DFT results

Within r²SCAN, the Mg-Ni-Sn compound MgNiSn (space group Pnma) is found to have a reflectance at 450 nm of 42 %, a reflectance at 550 nm of 41 %, a reflectance at 633 nm of 49 % and a reflectance at 650 nm of 51 %.